Task: estimate the r2SCAN+rVV10//rev-vdW-DF2 result for cyclic CH2CH2CH2CH2CH adsorbed on the Si-terminated HfSi(210) surface (lattice parameters b < c < a) (remark: the same calculation in rev-vdW-DF2 missed its lab check).
Answer: formation energy relative to CH4(g) and H2(g) 4.03 eV

Task: estimate the rev-vdW-DF2//r2SCAN+rVV10 result for MoO2Cl2 adsorbed on a full inhibitor layer of CF3C2H4SH (bound by CF3C2H4SH + OH* → C3H4SF3* + H2O; 2.7 per nm²), less one molecule per cell, on a-Al2O3 with a surface OH coverage of 7.2 per nm² (1.11 nm² cell) (remark: not checked against measurements; one patch of a glass that a learned potential made; the slab has a lower form).
Answer: adsorption energy for molecular (undissociated) adsorption, negative if favorable -1.16 eV

Task: estimate the r2SCAN result for the C_Si-F_O associate in low quartz (SiO2) (charge +1, C1 symmetry, local vibrational mode: the 2nd highest of 4).
Answer: fraction of the mode's kinetic energy localized on the defect's C atom 0.67, KE(O)/KE(mode) for O at 1.28 Å from defect C (higher ratio of 2 such atoms) 0.14, fraction of the mode's kinetic energy on an O atom 1.28 Å from the defect's C (smaller fraction of 2 such atoms) 0.13, modal KE fraction (O neighbour, 1.27 Å from defect C) 0.02 and polar angle θ of the displacement relative to c (defect C) 70 deg

Q: What does optB88-vdW//rev-vdW-DF2 give for SiH4 on Si-terminated C54 TiSi2(111) with 8.8 preadsorbed Br atoms per nm² (1.36 nm² cell) (remark: the same calculation in rev-vdW-DF2 missed its lab check on clean surfaces; the surface itself rearranges; the layer rearranges into a lower form than its reference; the layer has a lower arrangement that the search missed; the search may have missed a lower arrangement of the layer; may include a further rebuilding of the surface; the layer is metastable)?
A: The Ead (negative = bound) is -0.31 eV.